Simulation summary

At the MACE-MPA-0 (machine-learned potential) level, Pb on the Ge site (Pb_Ge) in chalcopyrite ZnGeAs2 in I-42d (1 of 10 replaced) shows a substitution energy of 0.83 eV.

According to DFT (PBEsol), Y5Bi4S in I4/m (remark: without LO-TO splitting) has a highest zone-center phonon of 217 cm-1.

According to v2-sregTM, a (110) slab of SrMg3La2 in P4/mmm (8.4 Å thin film) (remark: doubtful) has a density of states within about 0.2 eV of the Fermi level of 1.201 states/eV per atom.

At the DFT (PBEsol) level, Y4PdNi in C2/c shows a lowest optical phonon at the zone centre (negative if imaginary) of 31.86 cm⁻¹.

At the r2SCAN meta-GGA level, a (10-10) film of WCr2 (about 8 Å thick, with V for the outermost Cr) shows a density of states within about 0.2 eV of the Fermi level of 1.083 states/eV per atom.

According to r2SCAN meta-GGA, I on the Te site (I_Te) in Pb4SSe2Te in P2/m (1 of 4 replaced) has a substitution energy of 0.32 eV.

At the DFT (PBEsol) level, P on the O site (P_O) (site 4 of 4) in RbSO4F in P-1 (1 of 16 replaced) shows a substitution energy of -0.14 eV.

At the DFT (PBEsol) level, La5As2P2Sb in C2/m shows a density of 5.947 g/cm³, a mean distance to the nearest neighbour of 3.016 Å, a lattice constant a of 14.34 Å, a lattice constant b of 4.322 Å, a lattice constant c of 10.66 Å and a β of the conventional cell of 119.6 °.

According to DFT (PBEsol), KIn2ClBr2 in I4/mmm has a bulk modulus of 21 GPa.

At the HSE06 hybrid DFT level, a neutral vacancy on the La sublattice (v_La) in La3VAlS7 in P63 (24-site supercell, all Δμ = 0 relative to the elemental phases) (remark: not the ground state; doubtful: it includes the strain energy of another functional's geometry) shows a formation energy of 8.00 eV.

According to DFT (PBEsol), a neutral Hf-on-Ga antisite in LaHfAu2Ga2 in Amm2 (24-atom cell) has a density of states within about 0.4 eV of the Fermi level of 0.640 states/eV per atom.

At the rev-vdW-DF2 level, a (001) slab of Ta4Pd in Fmmm (11.1 Å thin film) shows a work function of 5.20 eV.